## gaseous GeMe2(NH2)2
PBE0-D3(BJ) results
Ge-C distance (centre to ligand): 1.936 Å
Ge-N distance (centre to ligand): 1.848 Å
intrinsic atomic orbital charge on the central Ge: 1.22 e
Bader charge on the central Ge: 1.91 e

## decomposition of chemisorbed or physisorbed NCHCHN to surface-bound CHCHN and N on Al/Ni-terminated NiAl(110)
optB88-vdW//rev-vdW-DF2 results
remark: the same calculation in rev-vdW-DF2 missed its lab check
activation barrier from the adsorbed reactant: 1.82 eV

## 4-layer stack of InSe in AbbA CaaC AccA CaaC stacking, registry given bottom first, anions in caps
rev-vdW-DF2 with spin-orbit coupling results
remark: not checked against measurements
mean electrostatic potential at layer 2's atoms minus layer 1's (from the bottom): 28.0 mV
mean electrostatic potential at layer 3's atoms minus layer 2's (from the bottom): -3.9 mV
mean electrostatic potential at layer 4's atoms minus layer 3's (from the bottom): -20.4 mV

## an adatom of Y on free-standing monolayer 2H-MoTe2
r2SCAN+rVV10 results
remark: a further charge may be stable
most stable charge with Fermi level in mid gap: 1 e